crystal; space group; case; theory; remark; result
rhombohedral ordered Cd₀.₇₅Zn₀.₂₅S; R3m; neutral vacancy on the Cd sublattice (V_Cd) (site 1 of 3), calculated in a cell of 32 atoms; TASK; doubtful: the moment doesn't fit the electron count, so bands are partly filled on this k-mesh; "net spin moment of the cell 1.568 μB; largest spin moment on one atom 0.268 μB"
In2GaAsSb2; I-4m2; Al substituting for In, 1 in 10; r2SCAN meta-GGA; -; calculated gap between filled and empty levels 0.000 eV
orthorhombic CsHg₂TlSe₄; I222; -; mTASK; -; "hole mass (harmonic mean over directions) 1.487 m_e; median energy of the optical transitions 5.405 eV"
monoclinic EuSnF₇; P2₁; -; HSE06 hybrid DFT; -; calculated band gap 5.12 eV
Ni2Ge3O8; C2/m; (100) surface, 9.4 Å film; DFT-LDA; -; largest spin moment on one atom 1.569 μB
orthorhombic Rb₂TlBr₃ (100) surface; Immm; 9.5 Å thick film; TM; -; electron affinity 1.47 eV
tetragonal Hf₂TiInN; P4/mmm; -; DFT (PBEsol); -; calculated gap between filled and empty levels 0.000 eV
cubic MoO₂; Fm-3m; F dopant on an O site (F_O), 1/32 substitution; r2SCAN meta-GGA; -; "net spin moment of the cell 31 μB; largest spin moment on one atom 1.405 μB"
monoclinic BaBiO3; C2/m; As substituting for Bi (site 1 of 2), 25% As; HSE06 hybrid DFT; -; "lattice constant a 10.50 Å; lattice constant b 5.999 Å; lattice constant c 6.034 Å; mean distance from the doped site to its 6 nearest neighbours 1.869 Å; change in volume per atom -6.122 %"
hexagonal WRh₅ (10-10) surface; P-62m; 12.2 Å thick film; r2SCAN meta-GGA; -; surface energy 2.81 J/m²
tetragonal La₈Si₅As; I-4; neutral vacancy on the Si sublattice (V_Si) (site 1 of 2), 28-atom cell, chemical potentials of the pure elements; DFT (PBEsol); -; defect formation energy 1.95 eV
rhombohedral KMg₂Cd₂As₃; R-3m; neutral Ar interstitial (Arᵢ), 32-atom cell, chemical potentials of the pure elements; r²SCAN+D3(BJ)-ATM; -; defect formation energy 2.30 eV
rhombohedral V₃PO₇ (11-20) surface; R3m; 8.0 Å thick film; HSE06 hybrid DFT; -; electron affinity 3.36 eV
Rb2ScAgF6; R-3; -; DFT-LDA; -; volume 15.6 Å³ per atom
orthorhombic Mg₃Ta₂TiOs₆; Cmmm; -; HSE06 hybrid DFT; -; "density of states within about 0.4 eV of the Fermi level 0.587 states/eV per atom; shear modulus (Hill average) 106.1 GPa; Young's modulus (Hill average) 272.5 GPa; highest zone-centre vibration of the computed cell 350.9 cm⁻¹; Poisson's ratio (Hill average) 0.284; longitudinal speed of sound in a polycrystal 4.867 km/s"
trigonal Hg₂Zn₄SeTe₅; P3m1; neutral vacancy on the Te sublattice (V_Te) (site 3 of 5), calculated in a cell of 36 atoms; r²SCAN+D3(BJ); doubtful: the cell, or its vacuum, may be too small for this result; "net spin moment of the cell 0.222 μB; largest spin moment on one atom 0.044 μB"
1T-TiTe2; P-3m1; Bi substituting for Ti, 1 in 9; optB88-vdW; -; density of states within about 0.4 eV of the Fermi level 0.513 states/eV per atom
triclinic ZrSe₂Br₂; P-1; -; rVV10; -; "calculated widest gap near the Fermi level 1.139 eV; calculated gap between filled and empty levels 1.139 eV"
triclinic Ti₅N₂; P-1; neutral vacancy on the Ti sublattice (V_Ti) (site 2 of 3), 28-atom host supercell, N-rich regime; DFT (PBEsol); -; defect formation energy 1.89 eV
RuWO5; Pmma; neutral O vacancy (next to 2 Ru and 1 W), 28-atom cell; revTPSS; -; density of states within about 0.4 eV of the Fermi level 0.227 states/eV per atom
K6O2ClBr; Cmmm; neutral Li interstitial, 30-atom cell, from the pure elements; vdW-DF-cx; -; defect formation energy 0.70 eV
Nb2Cu; -; (001) film, about 9 Å thick, with V for the outermost Nb; v2-sregTM; -; net moment 0.57 μB per atom
cubic Zr₄Co₃NiBi₄; P-43m; -; DFT (PBEsol); -; energy of formation -0.46 eV per atom
rhombohedral MgLa₂GeO₆; R-3; In dopant on a Ge site (In_Ge), 1/4 substitution; DFT (PBEsol); -; "net spin moment of the cell 1 μB; largest spin moment on one atom 0.058 μB"
orthorhombic Li₆Zn₅Sn; Immm; -; DFT (PBEsol); -; volume 14.9 Å³ per atom
hexagonal MnCoGe; P6₃/mmc; Si dopant on a Ge site (Si_Ge), 1/12 substitution; PET-OMat-S (machine-learned potential); -; substitution energy -0.62 eV
tetragonal LaAu₂Ag₂; I4/mmm; -; DFT (PBEsol); -; bulk modulus 100 GPa
trigonal BaMnZnF₆; P312; neutral Xe interstitial (Xeᵢ), calculated in a cell of 27 atoms; PBEsol+SOC; -; "net spin moment of the cell 15 μB; largest spin moment on one atom 4.522 μB; largest orbital moment on one atom, in size 0.000 μB"
B2 LaTl (110) surface; -; 5.5 Å thick film; HSE06 hybrid DFT; -; density of states within about 0.2 eV of the Fermi level 0.765 states/eV per atom
monoclinic Y₂ZrO₅; C2/c; neutral vacancy on the O sublattice (V_O) (site 2 of 3), 32-atom cell, chemical potentials of the pure elements; MACE-MPA-0 (machine-learned potential); -; defect formation energy 6.45 eV
W3Mo3Al2; R32; (10-10) surface, 8.1 Å film; HISS; -; work function 4.40 eV
L12 Pt₃Al; -; Rh dopant on an Al site (Rh_Al), 1/8 substitution; r²SCAN+D3(BJ); -; substitution energy 3.58 eV